DFT results

H2 on SiCl-precovered (5.7 nm⁻²) Ni-terminated δ-Ni2Si(100), b<a<c, simulation cell of 1.05 nm² in the surface plane | r2SCAN+rVV10//rev-vdW-DF2 (remark: the same calculation in rev-vdW-DF2 missed its lab check on clean surfaces) | adsorption energy (negative if bound) -0.42 eV | change in adsorption energy from the clean surface (positive if weaker) 0.31 eV
aniline adsorbed on Ge(111), with one H on each top Ge atom, molecular adsorption, coverage 0.80 nm⁻² | RPBE-D3//r2SCAN+rVV10 (remark: not checked against measurements) | adsorption energy (negative if bound) -0.41 eV
NH2 adsorbed on α-cristobalite SiO2(101) with 4.9 NH2 per nm², coverage 0.61 per nm², intact | rev-vdW-DF2//r2SCAN+rVV10 (remark: not checked against measurements; the surface is metastable, as it has a lower form) | adsorption energy (negative if bound) -0.38 eV
dicobalt hexacarbonyl tert-butylacetylene adsorbed on hydroxylated monoclinic HfO2(-111), with 2.3 terminal OH, 2.3 bridging OH and 2.3 H2O per nm², molecular adsorption, coverage 0.76 nm⁻² | r2SCAN+rVV10 (remark: not checked against measurements) | adsorption energy (negative if bound) -1.02 eV